Simulation summary

[HSE06 ΔSCF on r2SCAN geometries] amorphous In-Zn oxide (In:Zn = 1:1), O atom (neighbours In at 2.02 Å (which has 5 O), In at 2.05 Å (5 O), Zn at 2.09 Å (5 O), Zn at 2.33 Å (5 O); 2.54 Å from the defect) at an O vacancy (charge +2; the missing O was bonded to 3 In and 1 Zn; nearest metals Zn at 1.8 Å, In at 2.5 Å, In at 2.7 Å, In at 2.7 Å and Zn at 3.0 Å) (remark: not checked against measurements; a learned potential made the glass; includes a lasting rearrangement of the glass; without the cell's charged background, about 0.2 eV higher per unit of positive charge): XPS chemical shift ΔEb of the O 1s level relative to its mean in the defect-free film = -0.49 eV
[r2SCAN ΔSCF on r2SCAN+rVV10 geometries] bare Cu(111) surface, O atom (in ClO2W; bonded to W, and to Cu of the surface; one of 2 alike) of reacted WO2Cl2 (split into ClO2W (on Cu) and Cl (on Cu)), surface concentration Γ = 1.14 nm⁻² (remark: not checked against measurements; other products may be lower): O 1s BE shift (after adding the work function of the surface without adsorbates, reference: O attached to W in WO₂Cl₂ vapor) = -3.07 eV, O 1s BE shift, initial-state part (adsorbate-free surface WF added, reference: O bonded to W in gas-phase WO₂Cl₂) = -0.04 eV, electronic relaxation part of the work-function-corrected oxygen 1s XPS shift vs. O attached to W in WO₂Cl₂ vapour (Φ of the adsorbate-free surface added) = -3.03 eV
[HSE06 ΔSCF on r2SCAN geometries] amorphous InGaZnO_x (In/Ga/Zn molar ratio 2/1/1), O atom (of those within 4 Å) whose 1s level changes most at an O vacancy (charge 0) (remark: not checked against measurements; a learned potential made the glass; some sites may ionize in a larger cell; some sites include a lasting rearrangement of the glass): average O 1s binding energy shift of 33 sites with respect to the O average in the defect-free film = -0.06 eV, O 1s core-level shift (CLS) from the mean O 1s BE of the defect-free film, minimum across 33 sites = -0.75 eV, highest O 1s core-level shift among 33 sites, relative to the mean O 1s binding energy of the defect-free film = 0.71 eV, 1σ spread of the O 1s core-level binding-energy shift over 33 sites = 0.37 eV, mean shift in O 1s core-electron binding energy (ΔCEBE) across the 6 sites whose first coordination shell is 2 In, 1 Ga and 1 Zn, measured from the O average in the defect-free film = 0.19 eV
[HSE06 ΔSCF on r2SCAN geometries] HfZrO4 (space group Pc), Sc on Hf's site next to W on Hf's site, polar orthorhombic phase, Hf and Zr in alternate (001) planes, charge +1, atom: O with 1 W at 1.81 Å, 1 Zr at 2.36 Å and 1 Sc at 2.38 Å, 1.8 Å from the defect (remark: such values missed their lab check): O 1s core-level shift relative to the same site in the perfect crystal = 1.18 eV, O 1s binding energy minus its site-averaged value in the defect-free lattice = 0.94 eV
[HSE06 ΔSCF] amorphous Al2O3 on amorphous InGaZnO4, O atom (bonded to 2 Al at 1.72 Å with an angle of 133°; 2.8 Å from the defect's centre; 2.1 Å into the amorphous Al2O3 from the interface) at an O vacancy with added N (charge -1; 1.8 Å into the amorphous Al2O3 from the interface) in a stack (remark: atoms' shifts narrowly missed their lab check; one small model of the interface): EB − ⟨EB⟩ for O 1s (average taken inside the amorphous Al₂O₃ without the defect) = -1.64 eV
[PBEsol ΔSCF on HSE06 geometries] HfO₂/SiO₂ bilayer on (001) silicon, O atom (bonded to 2 Si at 1.60 to 1.75 Å with an angle of 160°; 3.3 Å from the defect's centre; 0.1 Å into the Si from the Si/SiO2 interface at the channel's upper face) at interstitial H (charge -1; 0.9 Å into the Si from the Si/SiO2 interface at the channel's upper face) in a stack (remark: atoms' shifts narrowly missed their lab check; one small model of the interface): O 1s chemical shift relative to the same atom in the absence of the defect = -1.26 eV, O 1s ΔBE, initial-state part (with defect minus without, same atom) = -1.02 eV, final-state term of ΔEB(O 1s) relative to the same atom in the defect-free model = -0.24 eV
[HSE06 ΔSCF on r2SCAN geometries] rutile titanium dioxide (space group P4₂/mnm), hydrogen in an interstitial position next to a magnesium substitutional on titanium, charge -1, atom: O with 1 H at 0.98 Å, 1 Mg at 2.07 Å and 2 Ti at 2.09 Å, 1.0 Å from the defect (remark: such values missed their lab check): O 1s core-level binding energy shift from the defect-free crystal = 1.52 eV
[LAK ΔSCF on r2SCAN geometries] amorphous gallium zinc oxide with an atomic Ga:Zn ratio of 1:1, O atom (of a hydroxyl; neighbours Zn at 2.04 Å (which has 4 O), Zn at 2.08 Å (4 O), Zn at 2.15 Å (4 O); H at 0.983 Å; 0.98 Å from the defect) at interstitial H (charge +1; as a hydroxyl; nearest metals Zn at 2.4 Å, Zn at 2.5 Å, Zn at 2.5 Å, Ga at 3.0 Å and Zn at 3.0 Å) (remark: a learned potential made the glass; without the cell's charged background, about 0.2 eV higher per unit of positive charge): XPS chemical shift ΔEb of the O 1s level relative to its mean in the defect-free film = 1.59 eV
[HSE06 ΔSCF on r2SCAN geometries] amorphous In-Ga-Zn oxide (In:Ga:Zn = 3:2:1), O atom (of a hydroxyl; neighbours Ga at 2.10 Å (which has 5 O), In at 2.14 Å (5 O), In at 2.33 Å (6 O); H at 0.973 Å; 0.97 Å from the defect) at interstitial H (charge -1; as a hydroxyl; nearest metals Ga at 2.6 Å, In at 2.7 Å, In at 2.8 Å, In at 3.0 Å and In at 3.4 Å) (remark: a learned potential made the glass; it may ionize in a larger cell; metals trap two of the electrons, and in HSE06 such forms are almost never as stable as charge +1; without the cell's charged background, about 0.2 eV higher per unit of positive charge): XPS chemical shift ΔEb of the O 1s level relative to its mean in the defect-free film = 1.57 eV
[LAK ΔSCF on r2SCAN geometries] amorphous indium zinc oxide with an atomic In:Zn ratio of 1:3, O atom (neighbours Zn at 1.89 Å (which has 4 O), In at 2.06 Å (4 O), In at 2.30 Å (6 O), Zn at 2.43 Å (5 O)), undefected host, quenched structure no. 7 (remark: not checked against measurements; a learned potential made the glass): XPS chemical shift ΔEb of the O 1s level relative to its mean in the defect-free film = -0.09 eV
[HSE06 ΔSCF on r2SCAN geometries] amorphous In-Ga-Zn oxide (In:Ga:Zn = 3:1:2), O atom (neighbours Ga at 1.95 Å (which has 4 O), In at 2.15 Å (5 O), In at 2.17 Å (6 O), Zn at 2.28 Å (4 O); 2.02 Å from the defect) at an O vacancy holding one H (charge -1; as H on metal; the missing O was bonded to 1 In and 2 Zn; nearest metals Zn at 1.8 Å, Zn at 2.0 Å, In at 2.1 Å, In at 3.3 Å and Ga at 3.4 Å) (remark: not checked against measurements; a learned potential made the glass; it may ionize in a larger cell; metals trap two of the electrons, and in HSE06 such forms are almost never as stable as charge +1; without the cell's charged background, about 0.2 eV higher per unit of positive charge): XPS chemical shift ΔEb of the O 1s level relative to its mean in the defect-free film = -0.41 eV
[HSE06 ΔSCF on r2SCAN geometries] InGaZnO₄ quenched into the amorphous state at 270 K ps⁻¹, O atom (neighbours In at 2.03 Å (which has 5 O), In at 2.07 Å (5 O), In at 2.10 Å (6 O); 2.58 Å from the defect) at an O vacancy with one H 4.6 Å away (charge +1; as H on metal; the missing O was bonded to 1 In and 3 Zn; the metals nearest to the vacant site are Zn at 1.9 Å, Zn at 2.3 Å, In at 2.6 Å, Zn at 2.9 Å and Ga at 3.2 Å) (remark: not checked against measurements; a learned potential made the glass; includes a lasting rearrangement of the glass; without the cell's charged background, about 0.2 eV higher per unit of positive charge): XPS chemical shift ΔEb of the O 1s level relative to its mean in the defect-free film = -0.68 eV
[r2SCAN ΔSCF] amorphous InGaZnO_x (In/Ga/Zn molar ratio 2/1/3), O atom (of a hydroxyl; neighbours Zn at 2.06 Å (which has 4 O), In at 2.28 Å (5 O), In at 2.38 Å (5 O); H at 0.981 Å; 0.98 Å from the defect) at interstitial H (charge +1; as a hydroxyl; nearest metals Zn at 2.4 Å, In at 2.7 Å, In at 2.7 Å, Zn at 2.9 Å and Zn at 3.0 Å) (remark: a learned potential made the glass; without the cell's charged background, about 0.2 eV higher per unit of positive charge): XPS chemical shift ΔEb of the O 1s level relative to its mean in the defect-free film = 1.48 eV
[r2SCAN ΔSCF] amorphous In-Zn oxide (In:Zn = 5:1), hydroxyl's O at interstitial H (charge +1) (remark: a learned potential made the glass; without the cell's charged background, about 0.2 eV higher per unit of positive charge; some sites include a lasting rearrangement of the glass): average O 1s binding energy shift of 28 sites with respect to the O average in the defect-free film = 1.54 eV, O 1s core-level shift (CLS) from the mean O 1s BE of the defect-free film, minimum across 28 sites = 1.00 eV, highest O 1s core-level shift among 28 sites, relative to the mean O 1s binding energy of the defect-free film = 2.24 eV, mean O 1s binding-energy shift of the 6 sites coordinated by 2 In and 1 Zn, referenced to the mean for O in the defect-free film = 1.67 eV, average O 1s binding energy shift of the 17 O atoms coordinated by 3 In, with respect to the O average in the defect-free film = 1.53 eV
[HSE06 ΔSCF] amorphous HfO₂/amorphous SiO₂ heterostructure, O atom (bonded to 1 H at 0.97 Å and 3 Hf at 2.27 to 2.39 Å; bonded to the added H; 2.3 Å into the amorphous HfO2 from the interface) at an O vacancy with added 2 H (charge +4; 0.3 Å into the amorphous HfO2 from the interface) in a stack (remark: atoms' shifts narrowly missed their lab check; one small model of the interface; includes a wider rearrangement of the stack; an unsure alignment; the passivant doesn't stay bonded at the defect): O 1s chemical shift relative to the same atom in the absence of the defect = 2.79 eV
[HSE06 ΔSCF] SiO₂ layer on the (001) surface of silicon, O atom (bonded to 2 Si at 1.58 to 1.68 Å with an angle of 159°; 2.6 Å from the defect's centre; 0.6 Å into the amorphous SiO2 from the interface) at a regular Si-Si bond with added F (charge +1; 0.2 Å into the amorphous SiO2 from the interface) in a stack (remark: atoms' shifts narrowly missed their lab check; one small model of the interface): EB − ⟨EB⟩ for O 1s (average taken inside the amorphous SiO₂ without the defect) = 0.40 eV